First-principles data

β-Si3N4(0001) with 6.0 NH2 and 6.0 NH per nm², surface N atom (bonded to 3 Si; 2.9 Å below the surface's top heavy atom; one of 12 alike) | r2SCAN+rVV10 | nitrogen–silicon bond length 1.73 Å